Computed values

| Formula | Space group | System | Method | Remark | Result | measured |
|---|---|---|---|---|---|---|
| Mg₆SeSTe₄ | Cm | - | HSE06 | - | average distance between S and its 4 nearest neighbours 2.493 angstrom; average distance between Se and its 4 nearest neighbours 2.598 angstrom | - |
| rhombohedral KNbO3 | R3m | - | LDA | - | calculated largest energy gap near the Fermi level 2.394 eV; calculated gap between the highest occupied and lowest unoccupied levels 2.394 eV | - |
| Zr₂Ta₄C₅Si | Pm | point defect Nᵢ⁰, 24-atom supercell, referenced to the pure elements | HSE06 | doubtful: it includes the strain energy of another functional's geometry | formation energy E_f 0.40 eV | - |
| La₂AuIn₈ | P4/mmm | point defect Pd_Au, 1 out of 4 | PBEsol | - | N(E) within ~0.4 eV of EF 0.442 states/eV per atom | - |
| TiSn₃S₃Se₅ | Pm | - | r2SCAN-L | doubtful: it includes the strain energy of another functional's geometry | E_f -0.62 eV/atom | - |
| YZrN₂ | P4/mmm | (110)-oriented surface, film 4.7 angstroms in thickness | PBEsol | - | electron work function 2.30 eV | - |
| Co2Ni3Al2 | C2/m | (100) surface, 3.7 Å film | PBEsol+SOC | - | net spin moment 0.54 μ_B/atom | - |
| Mg₄RhPd₂Ag | R-3m | point defect V_Pd⁰, supercell size: 32 atoms | sX-LDA | - | N(E) within ~0.4 eV of EF 0.343 states/eV per atom | - |
| Sr4PbS5 | I4/mmm | (100) surface, 8.4 Å film | PBEsol | - | CBM depth below vacuum 2.59 eV | - |
| NaLi₃Be₄Sb₄ | I4mm | - | r2SCAN | - | hole eff. mass (directional harmonic avg.) 0.248 mₑ; energy of mixing ΔE_mix (reference states: NaBeSb and LiBeSb, both in space group P4/nmm) 13.15 meV atom⁻¹ | - |
| FeCo₆Ni₂ | C2/m | - | MACE-MPA-0 (machine-learned potential) | - | V/N 11.1 Å³ per atom | - |
| 211 MAX phase Ti₂AlC | - | - | LDA | - | calculated bandgap energy 0.00 eV | band gap = 0 eV (MAX phase, a metal, no gap) |
| HfPo | Fm-3m | (001)-oriented surface, film 8.9 angstroms in thickness | HSE06 | - | calculated bandgap energy 0.00 eV | - |
| BaPdS₂ | - | (110)-oriented slab, approximately 11 Å thick, with Ca on the outermost Ba sites | HSEsol | - | valence band maximum below the vacuum level 5.11 eV | - |
| Ba₂WInO₆ | Fm-3m | - | PBEsol | - | N(E) within ~0.4 eV of EF 0.566 states/eV per atom | - |
| Pt₂Co₂SiGe | P4mm | point defect Ni_Co, with 25% nickel | PBEsol+DMFT | - | long-time d-shell moment in the paramagnet (maximum over sites) 0.264 Bohr magnetons; highest instantaneous on-site magnetic moment of the d electrons 1.371 Bohr magnetons | - |
| GeSnSiC₃ | P1 | - | PET-OMat-S (machine-learned potential) | - | bulk modulus 146 GPa | - |
| AgCuAl2 | P3m1 | In substituting for Al (next to 3 Ag and 9 Al), 1 in 18 | r2SCAN | - | unit-cell parameter a 2.868 angstrom; cell parameter along the c axis 8.610 angstrom; mean dopant–neighbour distance over the 12 closest atoms 2.888 angstrom; change in cell volume per atom 1.601 % | - |
| SrIr₂Ge₂ | I4/mmm | (100)-oriented surface, film 6.3 angstroms in thickness | r2SCAN+SOC | doubtful | N(E) within ~0.2 eV of EF 0.481 states/eV per atom | - |
| Ir₂InGa | P4/mmm | (110)-oriented surface, film 6.3 angstroms in thickness | HSE12s+SOC | - | electron work function 4.66 eV | - |
| Zr₃Ta₂Ge₃ | P6₃/mcm | point defect V_Zr⁰, 32-atom supercell, referenced to the pure elements | PBEsol | - | formation energy E_f 3.14 eV | - |
| Pd₂Sn₄Sb | R-3m | (10-11)-oriented surface, film 7.7 angstroms in thickness | PBEsol | - | N(E) within ~0.2 eV of EF 0.499 states/eV per atom | - |
| LaZnSi | Cmcm | - | LDA | - | calculated bandgap energy 0.00 eV | - |
| ZrTiMn4 | P-3m1 | (10-10) surface, 4.1 Å film | r2SCAN | doubtful: it includes the strain energy of another functional's geometry | surface energy 2.00 J m⁻² | - |